Calculated properties

amorphous Ga2O3 (a-Ga2O3), O atom (neighbours Ga at 1.83 Å (which has 4 O), Ga at 1.86 Å (4 O), Ga at 1.92 Å (5 O)), sample 5, generated by quenching, no defect introduced, smeared by 1 eV, energy axis anchored to the peak position measured for ZnO | r²SCAN with a full core hole (remark: such values missed their lab check; a learned potential made the glass) | O K-edge XANES onset energy at σ = 0.25 Mb 533.29 eV | intensity-weighted mean energy of the O K-edge absorption (528–548 eV) 538.79 eV | O K-edge XAS peak position (1st of 2 peaks) 535.7 eV | O K-edge XAS peak position (peak 2 of 2) 537.8 eV
amorphous InGaZnO_x (In/Ga/Zn molar ratio 2/1/3), O atom (neighbours Zn at 2.10 Å (which has 5 O), In at 2.19 Å (5 O), In at 2.21 Å (5 O), In at 2.48 Å (6 O), In at 2.53 Å (6 O)), sample 7, generated by quenching, no defect introduced, smeared by 1 eV, energy axis anchored to the peak position measured for ZnO | r²SCAN with half a core hole (remark: such values missed their lab check; a learned potential made the glass) | O K-edge XANES onset energy at σ = 0.25 Mb 531.42 eV | intensity-weighted mean energy of the O K-edge absorption (528–548 eV) 537.93 eV | O K-edge XAS peak position (1st of 2 peaks) 533.2 eV | O K-edge XAS peak position (peak 2 of 2) 538.1 eV
amorphous InGaZnO4 generated with a cooling rate of 3 K/ps, O atom (neighbours Zn at 1.85 Å (which has 4 O), Zn at 1.92 Å (5 O), Zn at 2.07 Å (4 O), In at 2.13 Å (5 O)), sample 6, generated by quenching, no defect introduced, smeared by 1 eV, energy axis anchored to the peak position measured for ZnO | r²SCAN with half a core hole (remark: such values missed their lab check; a learned potential made the glass) | O K-edge XANES onset energy at σ = 0.25 Mb 532.18 eV | intensity-weighted mean energy of the O K-edge absorption (528–548 eV) 539.10 eV | O K-edge XAS peak position (1st of 2 peaks) 535.4 eV | O K-edge XAS peak position (peak 2 of 2) 537.7 eV
amorphous In-Ga-Zn oxide (In:Ga:Zn = 3:2:1), mean spectrum of 8 random O atoms, defect-free, quenched sample 1, 1 eV broadening, energy scale calibrated to ZnO's measured peak | LAK with a full core hole on r²SCAN geometries (remark: such values missed their lab check; a learned potential made the glass) | O K-edge XANES onset energy at σ = 0.25 Mb 531.54 eV | intensity-weighted mean energy of the O K-edge absorption (528–548 eV) 538.48 eV | O K-edge XAS peak position (1st of 2 peaks) 533.6 eV | O K-edge XAS peak position (peak 2 of 2) 536.5 eV
amorphous GaZnO_x (Ga/Zn = 1/5), O atom (neighbours Zn at 1.93 Å (which has 4 O), Zn at 1.95 Å (3 O), Ga at 1.96 Å (4 O), Zn at 1.97 Å (4 O); 2.86 Å from the defect) at an O vacancy (charge +2; the missing O was bonded to 4 Zn; nearest metals Zn at 2.4 Å, Zn at 2.5 Å, Zn at 2.5 Å, Zn at 2.7 Å and Zn at 3.6 Å), broadened by 1 eV, energy scale aligned to the experimental peak of ZnO | r²SCAN with half a core hole (remark: such values missed their lab check; a learned potential made the glass) | O K-edge XANES onset energy at σ = 0.25 Mb 532.21 eV | intensity-weighted mean energy of the O K-edge absorption (528–548 eV) 539.34 eV | O K-edge XAS peak position (1st of 4 peaks) 536.3 eV | O K-edge XAS peak position (peak 2 of 4) 538.2 eV | O K-edge absorption peak energy (3rd of 4 peaks) 541.7 eV | 4th peak energy in O K-XANES (of 4 peaks) 546.4 eV
amorphous InGaZnO_x (In/Ga/Zn molar ratio 10/1/1), O atom (neighbours Zn at 1.91 Å (which has 4 O), In at 2.11 Å (6 O), In at 2.14 Å (6 O)), sample 6, generated by quenching, no defect introduced, smeared by 1 eV, energy axis anchored to the peak position measured for ZnO | LAK with a full core hole on r²SCAN geometries (remark: such values missed their lab check; a learned potential made the glass) | O K-edge XANES onset energy at σ = 0.25 Mb 531.24 eV | intensity-weighted mean energy of the O K-edge absorption (528–548 eV) 538.14 eV | O K-edge XAS peak position (1st of 3 peaks) 533.1 eV | O K-edge XAS peak position (peak 2 of 3) 537.8 eV | O K-edge absorption peak energy (3rd of 3 peaks) 545.9 eV
amorphous InGaZnO_x (In/Ga/Zn molar ratio 4/2/3), O atom (neighbours Ga at 1.89 Å (which has 4 O), Zn at 1.97 Å (4 O), In at 2.13 Å (5 O), In at 2.21 Å (5 O); 2.91 Å from the defect) at an O vacancy (charge +2; the missing O was bonded to 1 In, 1 Ga and 2 Zn; nearest metals Zn at 2.1 Å, In at 2.5 Å, Ga at 2.6 Å, Zn at 2.7 Å and Zn at 3.5 Å), broadened by 1 eV, energy scale aligned to the experimental peak of ZnO | r²SCAN with a full core hole (remark: such values missed their lab check; a learned potential made the glass; includes a lasting rearrangement of the glass) | O K-edge XANES onset energy at σ = 0.25 Mb 532.72 eV | intensity-weighted mean energy of the O K-edge absorption (528–548 eV) 538.45 eV | energy of the absorption maximum in the single-peaked O K-edge spectrum 535.3 eV
amorphous InGaZnO_x (In/Ga/Zn molar ratio 5/1/6), O atom (neighbours Zn at 1.90 Å (which has 3 O), Zn at 1.95 Å (4 O), Zn at 1.98 Å (4 O), Zn at 2.09 Å (4 O); 2.61 Å from the defect) at an O vacancy (charge +2; the missing O was bonded to 2 In and 2 Zn; nearest metals Zn at 2.1 Å, In at 2.2 Å, In at 2.6 Å, Zn at 2.8 Å and Zn at 3.1 Å), broadened by 1 eV, energy scale aligned to the experimental peak of ZnO | r²SCAN with half a core hole (remark: such values missed their lab check; a learned potential made the glass) | O K-edge XANES onset energy at σ = 0.25 Mb 531.97 eV | intensity-weighted mean energy of the O K-edge absorption (528–548 eV) 538.65 eV | O K-edge XAS peak position (1st of 2 peaks) 535.6 eV | O K-edge XAS peak position (peak 2 of 2) 538.8 eV
amorphous InGaO_x (In/Ga = 1/2), O atom (neighbours Ga at 1.83 Å (which has 4 O), Ga at 1.89 Å (4 O), In at 2.16 Å (4 O)), sample 4, generated by quenching, no defect introduced, smeared by 1 eV, energy axis anchored to the peak position measured for ZnO | r²SCAN with half a core hole (remark: such values missed their lab check; a learned potential made the glass) | O K-edge XANES onset energy at σ = 0.25 Mb 532.49 eV | intensity-weighted mean energy of the O K-edge absorption (528–548 eV) 538.70 eV | O K-edge XAS peak position (1st of 3 peaks) 536.4 eV | O K-edge XAS peak position (peak 2 of 3) 543.0 eV | O K-edge absorption peak energy (3rd of 3 peaks) 546.5 eV
amorphous InGaZnO_x (In/Ga/Zn molar ratio 2/1/1), O atom (neighbours In at 2.03 Å (which has 5 O), In at 2.10 Å (6 O), In at 2.12 Å (6 O)), sample 6, generated by quenching, no defect introduced, smeared by 1 eV, energy axis anchored to the peak position measured for ZnO | r²SCAN with half a core hole (remark: such values missed their lab check; a learned potential made the glass) | O K-edge XANES onset energy at σ = 0.25 Mb 531.36 eV | intensity-weighted mean energy of the O K-edge absorption (528–548 eV) 538.57 eV | O K-edge XAS peak position (1st of 3 peaks) 533.9 eV | O K-edge XAS peak position (peak 2 of 3) 538.6 eV | O K-edge absorption peak energy (3rd of 3 peaks) 544.9 eV
amorphous In-Ga-Zn oxide (In:Ga:Zn = 1:3:2), O atom (neighbours Ga at 1.84 Å (which has 4 O), Zn at 1.93 Å (4 O), In at 2.15 Å (5 O)), defect-free, quenched sample 6, 1 eV broadening, energy scale calibrated to ZnO's measured peak | r²SCAN with half a core hole (remark: such values missed their lab check; a learned potential made the glass) | O K-edge XANES onset energy at σ = 0.25 Mb 531.72 eV | intensity-weighted mean energy of the O K-edge absorption (528–548 eV) 538.74 eV | O K-edge XAS peak position (1st of 3 peaks) 535.2 eV | O K-edge XAS peak position (peak 2 of 3) 540.8 eV | O K-edge absorption peak energy (3rd of 3 peaks) 545.3 eV
amorphous In-Zn oxide (In:Zn = 2:1), O atom (neighbours Zn at 2.04 Å (which has 4 O), In at 2.17 Å (5 O), In at 2.18 Å (5 O), In at 2.50 Å (5 O); 2.21 Å from the defect) at an O vacancy (charge +2; the missing O was bonded to 3 In and 1 Zn; nearest metals Zn at 2.1 Å, In at 2.4 Å, In at 2.5 Å, In at 3.0 Å and Zn at 3.7 Å), 1 eV broadening, energy scale calibrated to ZnO's measured peak | LAK with a full core hole on r²SCAN geometries (remark: such values missed their lab check; a learned potential made the glass; includes a lasting rearrangement of the glass) | O K-edge XANES onset energy at σ = 0.25 Mb 530.91 eV | intensity-weighted mean energy of the O K-edge absorption (528–548 eV) 537.93 eV | O K-edge XAS peak position (1st of 3 peaks) 532.1 eV | O K-edge XAS peak position (peak 2 of 3) 534.9 eV | O K-edge absorption peak energy (3rd of 3 peaks) 538.5 eV
amorphous InGaO_x (In/Ga = 1/5), O atom (neighbours Ga at 1.87 Å (which has 4 O), Ga at 1.88 Å (4 O), Ga at 1.97 Å (4 O); 1.99 Å from the defect) at an O vacancy (charge +2; the missing O was bonded to 1 In and 2 Ga; nearest metals Ga at 2.1 Å, Ga at 2.3 Å, In at 2.4 Å, Ga at 3.1 Å and Ga at 3.2 Å), broadened by 1 eV, energy scale aligned to the experimental peak of ZnO | r²SCAN with a full core hole (remark: such values missed their lab check; a learned potential made the glass; includes a lasting rearrangement of the glass) | O K-edge XANES onset energy at σ = 0.25 Mb 532.94 eV | intensity-weighted mean energy of the O K-edge absorption (528–548 eV) 539.00 eV | O K-edge XAS peak position (1st of 2 peaks) 534.7 eV | O K-edge XAS peak position (peak 2 of 2) 539.6 eV
amorphous InGaZnO_x (In/Ga/Zn molar ratio 1/2/1), O atom (neighbours Ga at 1.83 Å (which has 4 O), Ga at 1.90 Å (5 O), Zn at 1.92 Å (4 O)), sample 5, generated by quenching, no defect introduced, smeared by 1 eV, energy axis anchored to the peak position measured for ZnO | LAK with a full core hole on r²SCAN geometries (remark: such values missed their lab check; a learned potential made the glass) | O K-edge XANES onset energy at σ = 0.25 Mb 532.39 eV | intensity-weighted mean energy of the O K-edge absorption (528–548 eV) 538.93 eV | O K-edge XAS peak position (1st of 3 peaks) 534.3 eV | O K-edge XAS peak position (peak 2 of 3) 538.3 eV | O K-edge absorption peak energy (3rd of 3 peaks) 545.8 eV
amorphous InGaO_x (In/Ga = 2/1), O atom (of a hydroxyl; neighbours Ga at 2.04 Å (which has 6 O), In at 2.32 Å (5 O), In at 2.39 Å (6 O); H at 0.971 Å; 0.97 Å from the defect) at interstitial H (charge +1; as a hydroxyl; nearest metals Ga at 2.4 Å, In at 2.6 Å, Ga at 2.9 Å, In at 2.9 Å and In at 3.1 Å), broadened by 1 eV, energy scale aligned to the experimental peak of ZnO | r²SCAN with a full core hole (remark: such values missed their lab check; a learned potential made the glass) | O K-edge XANES onset energy at σ = 0.25 Mb 533.45 eV | intensity-weighted mean energy of the O K-edge absorption (528–548 eV) 539.30 eV | O K-edge XAS peak position (1st of 2 peaks) 535.2 eV | O K-edge XAS peak position (peak 2 of 2) 539.7 eV
amorphous In-Ga oxide (In:Ga = 3:1), O atom (neighbours In at 2.13 Å (which has 6 O), In at 2.21 Å (6 O), In at 2.31 Å (6 O), In at 2.64 Å (7 O)), defect-free, quenched sample 8, 1 eV broadening, energy scale calibrated to ZnO's measured peak | LAK with a full core hole on r²SCAN geometries (remark: such values missed their lab check; a learned potential made the glass) | O K-edge XANES onset energy at σ = 0.25 Mb 531.32 eV | intensity-weighted mean energy of the O K-edge absorption (528–548 eV) 537.79 eV | O K-edge XAS peak position (1st of 2 peaks) 533.0 eV | O K-edge XAS peak position (peak 2 of 2) 536.0 eV
amorphous InGaO_x (In/Ga = 1/1), O atom (neighbours Ga at 1.92 Å (which has 5 O), In at 2.11 Å (5 O), In at 2.23 Å (6 O), In at 2.40 Å (4 O); 2.73 Å from the defect) at an O vacancy (charge 0; the missing O was bonded to 2 In and 1 Ga; nearest metals Ga at 1.6 Å, In at 2.0 Å, In at 2.3 Å, In at 3.6 Å and In at 3.7 Å), broadened by 1 eV, energy scale aligned to the experimental peak of ZnO | r²SCAN with half a core hole (remark: such values missed their lab check; a learned potential made the glass) | O K-edge XANES onset energy at σ = 0.25 Mb 531.37 eV | intensity-weighted mean energy of the O K-edge absorption (528–548 eV) 538.44 eV | O K-edge XAS peak position (1st of 3 peaks) 533.4 eV | O K-edge XAS peak position (peak 2 of 3) 535.1 eV | O K-edge absorption peak energy (3rd of 3 peaks) 540.1 eV
amorphous InGaZnO_x (In/Ga/Zn molar ratio 2/2/1), O atom (neighbours In at 2.04 Å (which has 5 O), In at 2.09 Å (5 O), Zn at 2.31 Å (6 O), In at 2.37 Å (6 O)), sample 6, generated by quenching, no defect introduced, smeared by 1 eV, energy axis anchored to the peak position measured for ZnO | LAK with a full core hole on r²SCAN geometries (remark: such values missed their lab check; a learned potential made the glass) | O K-edge XANES onset energy at σ = 0.25 Mb 530.95 eV | intensity-weighted mean energy of the O K-edge absorption (528–548 eV) 538.29 eV | O K-edge XAS peak position (1st of 4 peaks) 532.0 eV | O K-edge XAS peak position (peak 2 of 4) 533.8 eV | O K-edge absorption peak energy (3rd of 4 peaks) 538.0 eV | 4th peak energy in O K-XANES (of 4 peaks) 543.5 eV
amorphous InZnO_x (In/Zn = 1/1), O atom (neighbours Zn at 1.95 Å (which has 4 O), Zn at 1.98 Å (4 O), In at 2.17 Å (5 O), In at 2.21 Å (6 O)), sample 7, generated by quenching, no defect introduced, smeared by 1 eV, energy axis anchored to the peak position measured for ZnO | LAK with a full core hole on r²SCAN geometries (remark: such values missed their lab check; a learned potential made the glass) | O K-edge XANES onset energy at σ = 0.25 Mb 531.65 eV | intensity-weighted mean energy of the O K-edge absorption (528–548 eV) 538.28 eV | O K-edge XAS peak position (1st of 2 peaks) 533.9 eV | O K-edge XAS peak position (peak 2 of 2) 537.4 eV
amorphous InGaZnO_x (In/Ga/Zn molar ratio 2/1/2), O atom (neighbours Ga at 1.83 Å (which has 4 O), Ga at 1.93 Å (5 O), In at 2.30 Å (5 O), In at 2.58 Å (7 O)), sample 5, generated by quenching, no defect introduced, smeared by 1 eV, energy axis anchored to the peak position measured for ZnO | r²SCAN with half a core hole (remark: such values missed their lab check; a learned potential made the glass) | O K-edge XANES onset energy at σ = 0.25 Mb 532.36 eV | intensity-weighted mean energy of the O K-edge absorption (528–548 eV) 539.00 eV | O K-edge XAS peak position (1st of 4 peaks) 534.2 eV | O K-edge XAS peak position (peak 2 of 4) 535.6 eV | O K-edge absorption peak energy (3rd of 4 peaks) 537.9 eV | 4th peak energy in O K-XANES (of 4 peaks) 541.7 eV
amorphous InZnO_x (In/Zn = 1/5), O atom (neighbours Zn at 1.92 Å (which has 4 O), Zn at 2.01 Å (4 O), Zn at 2.07 Å (4 O), Zn at 2.12 Å (5 O)), sample 6, generated by quenching, no defect introduced, smeared by 1 eV, energy axis anchored to the peak position measured for ZnO | LAK with a full core hole on r²SCAN geometries (remark: such values missed their lab check; a learned potential made the glass) | O K-edge XANES onset energy at σ = 0.25 Mb 531.85 eV | intensity-weighted mean energy of the O K-edge absorption (528–548 eV) 538.53 eV | O K-edge XAS peak position (1st of 3 peaks) 534.2 eV | O K-edge XAS peak position (peak 2 of 3) 538.0 eV | O K-edge absorption peak energy (3rd of 3 peaks) 543.9 eV
amorphous In-Ga-Zn oxide (In:Ga:Zn = 2:3:1), O atom (of those within 4 Å) whose 1s level changes most at an O vacancy (charge 0) | r²SCAN with a full core hole (remark: such values missed their lab check; a learned potential made the glass; some sites may ionize in a larger cell; some sites include a lasting rearrangement of the glass) | 32-site average of the O K-shell photoabsorption threshold E_th (0.25 Mb crossing, 1 eV smearing, calibrated to the experimental ZnO peak position) 531.83 eV | min E_onset of the O K edge (32 sites, σ_abs = 0.25 Mb, broadening 1 eV, aligned to exp. ZnO peak) 530.68 eV | maximum O K-edge absorption onset over 32 sites (cross-section threshold 0.25 Mb, 1 eV broadening, calibrated to the measured ZnO peak) 533.31 eV | 1σ width of the distribution of O K-edge absorption onset energies over 32 sites 0.62 eV | average O K-edge NEXAFS onset energy (6 sites each bonded to 2 In and 1 Ga, 0.25 Mb cross-section criterion, 1 eV broadening, aligned using the experimental ZnO peak) 531.53 eV | mean O K-edge absorption onset over the 3 sites bonded to 2 In, 1 Ga and 1 Zn (cross-section threshold 0.25 Mb, 1 eV broadening, calibrated to the measured ZnO peak) 532.21 eV
amorphous InGaZnO_x (In/Ga/Zn molar ratio 1/3/6), O atom (neighbours Zn at 1.92 Å (which has 3 O), Zn at 1.96 Å (4 O), Zn at 2.03 Å (3 O), In at 2.35 Å (5 O); 2.66 Å from the defect) at an O vacancy (charge 0; the missing O was bonded to 1 Ga and 3 Zn; nearest metals Zn at 1.4 Å, Ga at 1.6 Å, Zn at 2.4 Å, Zn at 2.6 Å and Zn at 3.3 Å), broadened by 1 eV, energy scale aligned to the experimental peak of ZnO | LAK with a full core hole on r²SCAN geometries (remark: such values missed their lab check; a learned potential made the glass; includes a lasting rearrangement of the glass) | O K-edge XANES onset energy at σ = 0.25 Mb 531.50 eV | intensity-weighted mean energy of the O K-edge absorption (528–548 eV) 538.36 eV | O K-edge XAS peak position (1st of 3 peaks) 534.1 eV | O K-edge XAS peak position (peak 2 of 3) 537.9 eV | O K-edge absorption peak energy (3rd of 3 peaks) 544.2 eV
amorphous GaZnO_x (Ga/Zn = 1/1), O atom (neighbours Ga at 1.83 Å (which has 4 O), Ga at 1.87 Å (4 O), Ga at 2.18 Å (6 O); 2.01 Å from the defect) at an O vacancy (charge +2; the missing O was bonded to 2 Ga and 1 Zn; nearest metals Zn at 1.6 Å, Ga at 2.2 Å, Ga at 2.6 Å, Zn at 3.2 Å and Ga at 3.3 Å), broadened by 1 eV, energy scale aligned to the experimental peak of ZnO | LAK with a full core hole on r²SCAN geometries (remark: such values missed their lab check; a learned potential made the glass; includes a lasting rearrangement of the glass) | O K-edge XANES onset energy at σ = 0.25 Mb 532.19 eV | intensity-weighted mean energy of the O K-edge absorption (528–548 eV) 538.45 eV | O K-edge XAS peak position (1st of 2 peaks) 535.6 eV | O K-edge XAS peak position (peak 2 of 2) 537.9 eV